Calculated properties

Ag3Hg5Sc2Y2 (P1) by DFT (r2SCAN) (remark: doubtful: it includes the strain energy of another functional's geometry) => alloy formation enthalpy from the C2/m parent compounds YScAg4 and YScHg4 9.193 meV/atom